First-principles data

Within r²SCAN+U, LuFe2O4 [Pm] is found to have a n(O 2p) per atom summed over filled states of 5.1 and an oxygen 2p band centre (filled states only, valence band top at zero) of -3.71 eV.